Calculated properties

Within HSE06, the (11-20) surface of PbSnSSe (space group R3m) (4.2 Å film) (remark: doubtful: the cells may differ in a second way, such as a distortion that only some of them made, so their differences needn't come from the stated change) is found to have a computed Eg (direct) of 1.929 eV.

The (010) surface of Sc5GeS5 (space group C2/m) (7.8 Å film) was studied in HISS (remark: doubtful: it includes the strain energy of another functional's geometry), where its surface formation energy equals 0.64 J/m2.

The neutral point defect Zr_W in Zr2WMoC4 (space group P2/m) (32-atom cell) was studied in r²SCAN, where its mean outward displacement of first-shell atoms from the defect site equals 0.062 Å and its largest displacement of a host atom equals 0.066 Å.

Within HSE06, the point defect In_Sn in Cs2SnHgBr6 (space group Fm-3m) (1 in 4) (remark: doubtful) is found to have a substitution energy of -0.31 eV.